Computed values

* Ca2Pd6B (space group Fm-3m, cubic): r2SCAN K0 125 GPa
* AgAl5S8 (space group R-3m, rhombohedral): r2SCAN+rVV10 K0 93 GPa
* LiCuZn4 (space group Amm2, orthorhombic): PBEsol K0 90 GPa
* CaAg (space group Cmcm, orthorhombic): r2SCAN K0 38 GPa
* MgGaGeN3 (space group P3m1): r2SCAN K0 168 GPa
* orthorhombic triiron boride: r2SCAN K0 210 GPa
* half-Heusler HfPdSn: r2SCAN+rVV10 K0 140 GPa
* Ba4Pt4CdZn2In (space group P222, orthorhombic): r2SCAN K0 45 GPa
* Ni3Si2 (space group Pnma, orthorhombic): PBEsol K0 203 GPa
* TlGaO2(OH)2 (space group Cm): r2SCAN+rVV10 K0 96 GPa
* YMgPd2 (space group Fm-3m, cubic): r2SCAN K0 96 GPa
* CsGdOs4Si2As2 (space group P4/mmm): r2SCAN K0 74 GPa